| Crystal | System | Functional | Remark | Electron-impact total ionization cross section (TICS) at 70 eV [Å²] | Electron-impact total ionization cross section (TICS) at 100 eV [Å²] | Electron-impact total ionization cross section (TICS) at 200 eV [Å²] | Electron-impact total ionization cross section (TICS) at 500 eV [Å²] | Electron-impact total ionization cross section (TICS) at 1000 eV [Å²] |
|---|---|---|---|---|---|---|---|---|
| gaseous Mg(tBu)Cl | name: (tert-butyl)chloromagnesium | binary-encounter-Bethe (BEB) theory on G0W0 levels//ωB97X-D3(BJ) | not checked against measurements | 18.5 | 17.6 | 13.5 | 7.67 | 4.59 |
| gaseous Ga(O2CH)2 | name: bis(formato)gallium | binary-encounter-Bethe (BEB) theory on G0W0 levels//ωB97X-D3(BJ) | not checked against measurements | 12.7 | 13.0 | 11.3 | 7.25 | 4.60 |